First-principles data

In2Pd, (111) film, thickness ~7 Å, Zn replacing the outermost In atoms by r²SCAN (remark: doubtful) -> DOS within ~0.2 eV of EF 0.350 states/eV per atom
Co3PdSiGe3(010) slab (space group Cm), 3.6 Å thick layer by HSE -> DOS within ~0.2 eV of EF 0.203 states/eV per atom
In3AuZr4 (space group P4/mmm), Vac_In⁰ center (site 1 of 2), 32-atom supercell, referenced to the pure elements by MS0 (remark: doubtful: it includes the strain energy of another functional's geometry) -> E_form 2.8 eV
ordered In0.5Ga0.5S (space group P6_3mc) by vdW-DF-cx -> electron band mass 0.17 mₑ
ScZr2P (space group Cmcm) by GGA-PBEsol -> mean atomic volume 19 Å³/atom
Au4AgBa2Sb3 (space group P-4m2) by MACE-MPA-0 (machine-learned potential) -> mean atomic volume 27 Å³/atom
Ti5Pt5Ge2Si3 (space group Imm2), neutral Ge-on-Si antisite (site 2 of 2), 30-atom cell, from the pure elements by GGA-PBEsol -> E_form 0.3 eV
Zr5HfN5(100) slab (space group C2/m), 9.6 Å thick layer by r2SCAN+SOC (remark: doubtful) -> DOS within ~0.2 eV of EF 0.459 states/eV per atom
Ga2Al2BaO7 (space group P6_3/m) by HISS -> C44 81.51 GPa, largest normal-mode wavenumber at the simulation cell's Brillouin-zone center 928.4 1/cm, E_mix (ref. BaGa4O7 and BaAl4O7, both P63/m) 21.95 meV per atom, Poisson's ratio (Voigt–Reuss–Hill average) 0.288, polycrystalline P-wave velocity 7.483 km/s, shear sound speed (polycrystalline) 4.086 km/s
ordered Ba0.8Ca0.2F2 (space group I4/m) by GGA-PBEsol -> electron band mass 0.51 mₑ
PtFeRuNb (space group Pmmm), Vac_Ru⁰ center, 32-atom supercell, referenced to the pure elements by PET-OMat-S (machine-learned potential) -> E_form 1.8 eV
Pd2AuSn4 (space group R-3m), (10-11) surface, 11.2 Å film by PET-OMAD-S (machine-learned potential) -> surface energy γ 0.7 J m-2
RhPtNi2 (space group I-4m2), (100) surface, 5.5 Å film by r²SCAN -> surface energy γ 2.4 J m-2
V2MgO4 (space group I4_1/amd), Bi_Mg center, 1 of 4 replaced by GGA-PBEsol (remark: not the ground state) -> substitution energy 5.5 eV
B20 nickel monosilicide by r²SCAN -> DOS within ~0.4 eV of EF 0.322 states/eV per atom
Sn2Ti2ZrSe10, Vac_Sn⁰ center in a sheet, 30 atoms/cell by BEEF-vdW (remark: doubtful) -> work function φ 5.9 eV
Y6Co2Zn (space group Immm), Hf substituting for Y (13-fold site), 1 in 24 by HSE12 -> DOS within ~0.4 eV of EF 0.623 states/eV per atom
ZnLa3O6 (space group Cmc2_1), Ga_Zn center, 1 of 4 replaced by mBEEF -> DOS within ~0.4 eV of EF 0.799 states/eV per atom
HgCd2SeTe2(010) slab (space group Cmc2_1), 11.7 Å thick layer by PBEsol+D3 -> CBM depth below vacuum 4.3 eV
GaInCa2N2 (space group P4mm) by LDA -> DOS within ~0.4 eV of EF 0.106 states/eV per atom
RbFeS2O8 (space group P-3), neutral S vacancy, 36-atom cell by HSE (remark: not the ground state) -> mean outward relaxation of the nearest neighbours around the defect -0.240 Å, largest atomic shift in the host crystal 1.411 Å
Hf3S3Se2Te (space group R3), sheet, 2L by r2SCAN+rVV10 -> ionization energy 5.7 eV
NiTa8B6 (space group C2/m), well-separated dopants by r²SCAN -> shortest Ni···Ni pair distance d_min 4.110 Å
Ni8Ta (space group I4/mmm) by r²SCAN -> cell length a 7.534 Å, length of lattice vector c 3.537 Å